Q: What does HSE06 give for La2BiSb (P4/mmm)?
A: The bulk modulus K is 54 GPa.

Task: estimate the SevenNet-0 (machine-learned potential) result for Ba2CdSb2 (Cmc2_1, orthorhombic).
Answer: bulk modulus K 25 GPa

Task: estimate the MACE-MPA-0 (machine-learned potential) result for NbZr2SiC4 (P3m1, trigonal).
Answer: bulk modulus K 153 GPa

Task: estimate the PBEsol result for Y3AgGa2 (P4/mmm, tetragonal).
Answer: bulk modulus K 73 GPa

Task: estimate the bond-order (force field) result for CdZn4Te5 (P3m1).
Answer: bulk modulus K 51 GPa

Task: estimate the PBEsol result for CsScGeBr3Cl3 (P1).
Answer: bulk modulus K 14 GPa

Task: estimate the r2SCAN result for Ti2SnGeO8 (Cmmm, orthorhombic).
Answer: bulk modulus K 228 GPa

Q: What does PET-MAD-S 1.6 (machine-learned potential) give for Hg4S3Se (I4/mmm, tetragonal)?
A: The bulk modulus K is 68 GPa.